Simulation summary

crystal; method; Δz of Ir from the topmost clean-surface atoms (positive outward) [Å]; deviation of the iridium atom from the regular lattice position [Å]; d_min(Ir–Si) [Å]; d_min(Ir–Mo) [Å]; QTAIM charge of Ir [e]; largest host-lattice atomic displacement u_max [Å]
Ir substituting for one Si atom at a depth of 4.4 Å in Si-terminated tetragonal MoSi2(112); rev-vdW-DF2; -4.12; 0.27; 2.53; 2.55; -0.99; 0.16